Computed values

With DFT (r2SCAN), we obtain for cubic K2YO6Br [Fm-3m] a formation energy per atom of -1.39 eV atom⁻¹.